Simulation summary

Formula	Space group	System	Method	Result	measured
indium monosulfide (InS)	Cmce	-	r2SCAN+rVV10	net moment 0.0 μB/atom	-
magnesium hydride (MgH2)	Cmce	-	r²SCAN	energy of formation -0.2 eV/atom	MgH2 (P42/mnm): formation enthalpy -74.6 kJ/mol
HfTeSe	P6_3mc	(0001)-oriented surface	r2SCAN+rVV10	surface energy 0.1 J/m2	-
Pt2SiS6	Pnnm	-	r2SCAN+rVV10	shear modulus 47 GPa; Young's modulus 125 GPa	-